Computed values

Compound & Symmetry & Functional & Remark & E_form [eV atom⁻¹] \\
\hline
Nb7 Pt1 & I4/mmm & HSE06 hybrid DFT & - & -0.2 \\
Bi1 Rb1 Zn1 & P-6m2 & r2SCAN meta-GGA & - & -0.4 \\
YIn2Ga2 & I4/mmm & r2SCAN meta-GGA & - & -0.2 \\
Li2 Mg1 Pb1 S1 Se3 & P1 & HSE06 hybrid DFT & - & -1.0 \\
B3 C1 Pt8 & P4/mmm & SCAN & doubtful: it includes the strain energy of another functional's geometry & 0.1 \\
MgHfZrZn & P4mm & DFT (PBEsol) & - & -0.1 \\
Bi1 Ga3 In1 P3 & R3m & TM & doubtful: it includes the strain energy of another functional's geometry & -0.1 \\
La2 O6 Pb1 Ti1 & P21/c & HSE06 hybrid DFT & - & -2.9 \\
O3 Rb1 Ru1 & R-3m & DFT-LDA & doubtful: it includes the strain energy of another functional's geometry & -1.6 \\
Cl4 O1 Rb1 V1 & C2 & SOGGA & - & -1.6 \\
As1 Br3 I2 Sn4 & C2/m & DFT (PBEsol) & - & -0.6 \\
Ca2 Ge1 S3 & P-3m1 & DFT-LDA & doubtful: it includes the strain energy of another functional's geometry & -1.6 \\